| compound | space group | system | theory | atomic volume [Å^3/atom] |
|---|---|---|---|---|
| ordered Sn$_{0.125}$Si$_{0.375}$Ge$_{0.5}$ | #156 | - | SCAN | 23 |
| ordered HgSe$_{0.25}$Te$_{0.75}$ | #121 | - | r2SCAN meta-GGA | 34 |
| ordered Hf$_{0.25}$Zr$_{0.75}$O$_{2}$ | #25 | uniaxial [010] strain of -2.4% | DFT (PBEsol) | 11 |
| Sn$_{3}$PtP$_{2}$ | #1 | - | DFT (PBE) | 24 |